At the r²SCAN+rVV10 level, Pd$_2$P$_3$S [P2$_1$, no. 4] shows a density of 5.81 g/cm³, an energy relative to competing phases of 74 meV atom⁻¹, an energy of cohesion of 4.19 eV/atom and a density of states at the Fermi level of 0.35 per eV per atom.
At the HSE06 level, RuBeSi [I4mm, no. 107] shows a theoretical E$_g$^dir of 1.33 eV.
At the r²SCAN+rVV10 level, LaAsTe [Pnma, no. 62] shows a magnetization M of 0.0 μB per atom.
According to r2SCAN, Ca$_3$Ta$_4$N$_8$ [R$\bar{3}$m, no. 166] has a heat of formation of -1.4 eV/atom.
According to r2SCAN, Fe$_6$Al$_8$Si$_3$Te$_8$ [P2/c, no. 13] has a maximum magnetic moment on an individual atom of 2.22 μ_B, a μ$_{0M}$ of 0.00 T, a magnitude of the spin polarisation P at the Fermi energy of 0.00 % and an energy of the lowest non-ferromagnetic order relative to the ferromagnetic state of -72 meV per magnetic atom.
At the phonons alone in r²SCAN, at 300 K level, Na$_4$Cl [R$\bar{3}$m, no. 166] (spin-orbit: if heavy) shows a ρ$_{ph}$(300 K) from r2SCAN with any SOC correction of 10.87 micro-ohm cm and an electron MFP at 300 K (r²SCAN, incl. SOC correction if any) of 20.7 nm.
At the r2SCAN level, UNbO5 [C2/m] shows a density of 6.12 g/cm³ and an energy of cohesion of 6.90 eV/atom.
At the r²SCAN+rVV10 level, Cu9Sc5Se12 [P2] shows a G-modulus of 34 GPa and a modulus of elasticity in tension of 87 GPa.